DFT results

When the band of the rock of CH2 bonded to two C (the highest in wavenumber of 5 such; one mode per cell) at the reacting site after the step O-H* + Ir(EtCp)(cod) → O-Ir(cod)* + EtCpH (cod = 1,5-cyclooctadiene) on OH-terminated α-cristobalite SiO2(101) with 4.9 single Si-OH groups per nm² (cell covering 1.6 square nanometres) is calculated with r²SCAN+rVV10 (remark: the product may have lower forms), the weight of the assigned motion in the band is 35 %.

We ran r²SCAN+rVV10 on the band of the bend of CH bonded to two C and W (mixed with the bend of CH bonded to two C and three W; C-C stretch of CH bonded to two C and W; the higher in wavenumber of 2 such; one mode per cell) at the reacting site after the step RuCp2 → Ru(C5H5)* + C5H5* on pristine W(110) (cell covering 1.1 square nanometres) (remark: the product may have lower forms) and found that its weight of the assigned motion in the band is 37 %.

We ran r²SCAN+rVV10 on the band of the bend of OH bonded to Ga and In (mixed with the antisymmetric W-F stretch of F bonded to W; the 4th highest in wavenumber of 4 such; one mode per cell) at the reacting site before the step O-H* + O-WF5* → (O)2WF4* + HF (earlier: WF6 binds at O-H and loses F as HF) on amorphous InGaZnO4 with 6.9 OH per nm² (1.2 nm² cell) (remark: one small patch, and a learned potential made the glass) and found that its weight of the assigned motion in the band is 37 %.

We ran r²SCAN+rVV10 on the band of the rock of CH3 bonded to N (mixed with the antisymmetric N-C stretch of CH3 bonded to N; the 4th highest in wavenumber of 4 such; one mode per cell) at the reacting site before the step NMe2* + H* → HNMe2 (earlier: HNMe2 dissociates at a bond to H) on pristine Mo(110) (cell covering 1.1 square nanometres) and found that its weight of the assigned motion in the band is 46 %.

When the band of the bend of OH bonded to two Al and Zn (mixed with the bend of OH bonded to two Al; the highest in wavenumber of 3 such; one mode per cell) at the reacting site after the step O-SiMe3* + ZnEt2 → O-ZnEt* + SiMe3Et (earlier: SiMe3(NMe2) binds at O-H and loses NMe2 as HNMe2) on (0001)-oriented α-Al2O3 with a hydroxylated surface (15.3 bridging OH sites/nm²) (cell covering 1.4 square nanometres) is calculated with r²SCAN+rVV10 (remark: the product may have lower forms), the weight of the assigned motion in the band is 63 %.

When the band of the skeletal bend at Mo bonded to four O (mixed with the motion of the slab's own bonds; one mode per cell) at the reacting site after the step O-H* + O-MoO2Cl* → (O)2MoO2* + HCl (earlier: MoO2Cl2 binds at O-H and loses Cl as HCl) on fully passivated Si(100)-2×1 with one OH on each dimer atom along one side of the row and one H on each along the other (cell covering 1.2 square nanometres) is calculated with r²SCAN+rVV10 (remark: the product may have lower forms; less sure, as it couples to atoms that were held), the weight of the assigned motion in the band is 73 %.

When the band of the bend of NH bonded to two Si (mixed with the bend of CH bonded to two C and Ru; 2 modes per cell) at the reacting site after the step N-H* + Ru(EtCp)(dmpd) → N-Ru(EtCp)* + Hdmpd (dmpd = 2,4-dimethylpentadienyl) on β-Si3N4(0001) with 6.0 NH2 and 6.0 NH per nm² (1.5 nm² cell) is calculated with r²SCAN+rVV10 (remark: the product may have lower forms), the weight of the assigned motion in the band is 41 %.

When the band of the rock of CH3 bonded to C (mixed with the twist of CH2 bonded to C and Ir; the 3rd highest in wavenumber of 3 such; one mode per cell) at the reacting site after the step ZnEt* → Zn* + Et* (earlier: ZnEt2 dissociates at its bond to Et) on pristine Ir(111) (cell covering 1.0 square nanometres) is calculated with r²SCAN+rVV10 (remark: noisy force constants; the product may have lower forms), the weight of the assigned motion in the band is 49 %.